PdSi2Ti2 (space group C2/m), Si-site Sn (next to 3 Pd, 1 Si and 5 Ti), 1 out of 12 | DFT (r2SCAN) | ΔE_sub 2.06 eV
perovskite CaNbO3, (100) face, film 11.3 angstroms in thickness | MS-PBEl | electron work function 2.68 eV
ordered Sc0.5Al0.5N (space group C2/m), Al-site Sn (site 3 of 3), 1 out of 8 | DFT (r2SCAN) | ΔE_sub 4.46 eV
Ge2Lu2Mg (space group P4/mbm), Ge-site Ga, 1 out of 12 | r²SCAN+SOC | average DOS within approximately ±0.4 eV of the Fermi level 0.292 states/eV per atom